amorphous HfO2 surface with an OH density of 6.7 nm⁻², reaction O-H* + MoCp2H2 → O-MoH(C5H5)2* + H2 (MoCp2H2 = bis(cyclopentadienyl)dihydridomolybdenum), 1.19 nm² supercell, gas pressure 10 Pa by transition-state theory on rev-vdW-DF2//r2SCAN+rVV10 (remark: this method missed its lab check on sticking probabilities; one patch of a glass that a learned potential made; with estimated vibrations) -> log10(net TOF / s⁻¹) at 150 °C, without competing reactions -11.3, log10(net TOF / s⁻¹) at 250 °C, without competing reactions -9.2, log10(net TOF / s⁻¹) at 350 °C, without competing reactions -7.7, log10(net TOF / s⁻¹) at 450 °C, without competing reactions -6.6
bare copper(111), reaction Ru(C6H6)(chd) → C12H13Ru* + H* (by C-H scission; Ru(C6H6)(chd) = (benzene)(1,3-cyclohexadiene)ruthenium) at a full inhibitor layer of butanethiol (bound by BuSH → C4H9S* + ½ H2; 6.1 per nm²), 1.48 nm² supercell, gas pressure 10 Pa by transition-state theory on optB88-vdW//r2SCAN+rVV10 (remark: not checked against measurements; a surface atom is drawn up, over an unknown barrier; from a constrained structure, not a true saddle; the final products' energy is unknown; with estimated vibrations) -> log10(net TOF / s⁻¹) at 150 °C, without competing reactions -45.3, log10(net TOF / s⁻¹) at 250 °C, without competing reactions -36.8, log10(net TOF / s⁻¹) at 350 °C, without competing reactions -30.9